DFT results

underdense amorphous InGaZnO4 of density 4.75 g/cm³, Zn atom (with a share of the trapped electrons; neighbours O at 1.96, 2.05 and 2.05 Å; nearest metal In at 2.70 Å; 3.64 Å from the defect) at interstitial H (charge -1; as a hydroxyl; nearest metals Zn at 2.5 Å, In at 2.9 Å, Ga at 3.3 Å, Ga at 3.4 Å and Zn at 3.6 Å) by r2SCAN (remark: not checked against measurements; a learned potential made the glass; it may ionize in a larger cell; metals trap two of the electrons, and in HSE06 such forms are almost never as stable as charge +1; without the cell's charged background, about 0.2 eV higher per unit of positive charge; with the core hole its sign may differ) → Zn 1s binding energy shift in the initial-state approximation, relative to the Zn mean in the pristine film 0.55 eV, initial-state chemical shift of the Zn 1s XPS binding energy from the same atom's defect-free value 0.82 eV
non-crystalline In-Zn oxide of metal composition In:Zn = 1:3, Zn atom (bonded to 4 O; 3.46 Å from the defect) (the lower in shift of 2 such) at an O vacancy holding one H (charge +1; as H on metal; the missing O was bonded to 2 In and 1 Zn; nearest metals Zn at 1.8 Å, In at 2.1 Å, Zn at 2.7 Å, In at 2.7 Å and Zn at 2.9 Å) by r2SCAN (remark: not checked against measurements; a learned potential made the glass; includes a lasting rearrangement of the glass; without the cell's charged background, about 0.2 eV higher per unit of positive charge; with the core hole its sign may differ) → Zn 1s binding energy shift in the initial-state approximation, relative to the Zn mean in the pristine film -0.33 eV, initial-state chemical shift of the Zn 1s XPS binding energy from the same atom's defect-free value -0.08 eV
non-crystalline In–Ga–Zn oxide with [In]:[Ga]:[Zn] = 4:2:3, Zn atom (bonded to 4 O; to 5 O without the defect; 1.87 Å from the defect) at an O vacancy (charge 0; the missing O was bonded to 2 In, 1 Ga and 1 Zn; nearest metals In at 1.7 Å, Zn at 1.9 Å, In at 2.5 Å, Ga at 2.6 Å and Zn at 3.5 Å) by r2SCAN (remark: not checked against measurements; a learned potential made the glass; it may ionize in a larger cell; with the core hole its sign may differ) → Zn 1s binding energy shift in the initial-state approximation, relative to the Zn mean in the pristine film 0.31 eV, initial-state chemical shift of the Zn 1s XPS binding energy from the same atom's defect-free value 0.56 eV
non-crystalline In–Ga–Zn oxide with [In]:[Ga]:[Zn] = 2:1:2, Zn atom (bonded to 3 O; to 4 O without the defect; 3.78 Å from the defect) at an O vacancy holding one H (charge -1; as H on metal; the missing O was bonded to 2 In and 2 Zn; nearest metals Zn at 2.0 Å, In at 2.1 Å, In at 2.3 Å, Zn at 2.4 Å and Ga at 2.7 Å) by r2SCAN (remark: not checked against measurements; a learned potential made the glass; it may ionize in a larger cell; metals trap two of the electrons, and in HSE06 such forms are almost never as stable as charge +1; without the cell's charged background, about 0.2 eV higher per unit of positive charge; with the core hole its sign may differ) → Zn 1s binding energy shift in the initial-state approximation, relative to the Zn mean in the pristine film 0.59 eV, initial-state chemical shift of the Zn 1s XPS binding energy from the same atom's defect-free value 0.75 eV
non-crystalline In–Ga–Zn oxide with [In]:[Ga]:[Zn] = 1:3:6, Zn atom (bonded to 5 O; 3.29 Å from the defect) at an O vacancy holding one H (charge +1; as H on metal; the missing O was bonded to 1 Ga and 3 Zn; nearest metals Zn at 1.8 Å, Zn at 1.9 Å, Zn at 2.3 Å, Ga at 2.8 Å and Zn at 3.3 Å) by r2SCAN (remark: not checked against measurements; a learned potential made the glass; without the cell's charged background, about 0.2 eV higher per unit of positive charge; with the core hole its sign may differ) → Zn 1s binding energy shift in the initial-state approximation, relative to the Zn mean in the pristine film -0.01 eV, initial-state chemical shift of the Zn 1s XPS binding energy from the same atom's defect-free value 0.07 eV
non-crystalline In–Ga–Zn oxide with [In]:[Ga]:[Zn] = 1:1:4, Zn atom (bonded to 4 O; 2.53 Å from the defect) at an O vacancy holding one H (charge +1; as H on metal; the missing O was bonded to 1 In and 3 Zn; nearest metals Zn at 1.7 Å, Zn at 1.9 Å, In at 2.2 Å, Zn at 2.5 Å and Ga at 3.6 Å) by r2SCAN (remark: not checked against measurements; a learned potential made the glass; without the cell's charged background, about 0.2 eV higher per unit of positive charge; with the core hole its sign may differ) → Zn 1s binding energy shift in the initial-state approximation, relative to the Zn mean in the pristine film 0.18 eV, initial-state chemical shift of the Zn 1s XPS binding energy from the same atom's defect-free value 0.39 eV